Formula; Symmetry; Case; Method; Remark; Result
Ta₅Cu; #12; -; PET-OMat-S (machine-learned potential); -; lowest optical phonon at the zone centre (negative if imaginary) 82.69 cm⁻¹
NaRbS; #131; -; GGA-PBEsol; -; lowest optical phonon at the zone centre (negative if imaginary) -47.01 cm⁻¹
Ga₄N₂PAs; #121; -; HSE06 hybrid DFT; -; lowest optical phonon at the zone centre (negative if imaginary) 120.7 cm⁻¹
Au₂CdSnS₃Se; #8; using the Ag₂CdSnS₃Se cell parameters; PET-MAD-S 1.6 (machine-learned potential); -; lowest optical phonon at the zone centre (negative if imaginary) 32.60 cm⁻¹
L21 TaCo₂Al; -; -2.25% strain applied along the [110] axis; GGA-PBEsol; -; lowest optical phonon at the zone centre (negative if imaginary) 196.1 cm⁻¹
MgYZn₂Ga; #119; using the MgYZn₂Pb cell parameters; HSE06 hybrid DFT; -; lowest optical phonon at the zone centre (negative if imaginary) 63.97 cm⁻¹
In₂O₃; #12; +3% strain applied along the [100] axis; GGA-PBEsol; -; lowest optical phonon at the zone centre (negative if imaginary) 64.23 cm⁻¹
Hf₂ZrNbN₄; #47; -; GGA-PBEsol; -; lowest optical phonon at the zone centre (negative if imaginary) 115.1 cm⁻¹
AuCrO₂; #194; -; r2SCAN meta-GGA; not the ground state; lowest optical phonon at the zone centre (negative if imaginary) 55.21 cm⁻¹
Ti₂V₃S₄Se₆; #156; -; rVV10; -; lowest optical phonon at the zone centre (negative if imaginary) 17.49 cm⁻¹
HfZrMoIr; #216; -; r2SCAN meta-GGA; -; "lowest optical phonon at the zone centre (negative if imaginary) 138.5 cm⁻¹; electron-phonon coupling constant λ 0.669; electrons' mean free path at 300 K 9.124 nm"
ordered In₀.₇₅Ga₀.₂₅As₀.₂₅Sb₀.₇₅; #6; -; r2SCAN meta-GGA; -; lowest optical phonon at the zone centre (negative if imaginary) 32.37 cm⁻¹
ordered Mg₀.₇₅Cd₀.₁₂₅Zn₀.₁₂₅S; #123; -; MACE-MPA-0 (machine-learned potential); -; lowest optical phonon at the zone centre (negative if imaginary) -53.69 cm⁻¹
Ag4Si; I-42m; -; PET-OMat-S (machine-learned potential); -; lowest optical phonon at the zone centre (negative if imaginary) 47.39 cm⁻¹
LaCuGa2; R-3m; -; GGA-PBEsol; -; lowest optical phonon at the zone centre (negative if imaginary) 94.37 cm⁻¹
TaNbCN; Imm2; -; MACE-MPA-0 (machine-learned potential); -; lowest optical phonon at the zone centre (negative if imaginary) 122.9 cm⁻¹
ordered Ge₀.₅Sn₀.₅VC; #156; -; PET-OMat-S (machine-learned potential); -; lowest optical phonon at the zone centre (negative if imaginary) -26.23 cm⁻¹
Ir₂CdAl; #123; using the Ir₂ZnAl cell parameters; PET-OMat-S (machine-learned potential); -; lowest optical phonon at the zone centre (negative if imaginary) 127.2 cm⁻¹
WMoN; #129; using the VMoN cell parameters; r2SCAN meta-GGA; -; lowest optical phonon at the zone centre (negative if imaginary) 117.7 cm⁻¹
Y₂CBr₂; #166; +1.2% shear deformation between [112̄0] and [0001]; PET-MAD-S 1.6+D3(BJ) (machine-learned potential); -; lowest optical phonon at the zone centre (negative if imaginary) 80.22 cm⁻¹
BaSc₂Zn₂; #65; -; HSE06 hybrid DFT; -; lowest optical phonon at the zone centre (negative if imaginary) -46.17 cm⁻¹
ScNb₃Zr₂; #189; using the ScHf₃Zr₂ cell parameters; SevenNet-l3i5 (machine-learned potential); -; lowest optical phonon at the zone centre (negative if imaginary) 54.10 cm⁻¹
RbCaH₂F; #123; [100] axis strained by +1.6%, remaining dimensions unchanged; r2SCAN meta-GGA; -; "lowest optical phonon at the zone centre (negative if imaginary) 65.32 cm⁻¹; mean electronic relative permittivity 2.631; long-wavelength refractive index (mean over directions) 1.622"
Cu₂CdGeSSe₃; #8; at a pressure of 1 GPa; r2SCAN meta-GGA; -; lowest optical phonon at the zone centre (negative if imaginary) 48.22 cm⁻¹